| crystal | symmetry | case | method | remark | carbon-13 contact hyperfine coupling [MHz] | axial component b of the carbon-13 hyperfine tensor (A∥ = a + 2b) [MHz] | spin-up minus spin-down electron count in the atom's Voronoi cell [electrons] |
|---|---|---|---|---|---|---|---|
| 4H-SiC | P63mc | Al on Si's site next to a vacancy of C, 4H polytype, charge -2, spin 1/2, on the hexagonal site of Si and the quasi-cubic site of C, about Cs symmetry, nucleus: C with 3 Si at 1.84 to 1.86 Å and 1 Al at 2.05 Å, 3.57 Å from the atom with the most spin, mean of 2 alike | PBEsol on HSE06 geometries | - | 11.2 | 1.99 | 0.020 |
| carbon (C) | Fd-3m | defect pair of a single vacancy and the hydrogen interstitial, charge 0, spin 3/2, about C3v symmetry, nucleus: C with 4 C at 1.49 to 1.55 Å, 1.49 Å from the atom with the most spin, mean of 6 alike | DD-PBE0 on HSE06 geometries | a state with opposed spins is lower; not HSE06's ground state | -6.57 | 0.81 | 0.003 |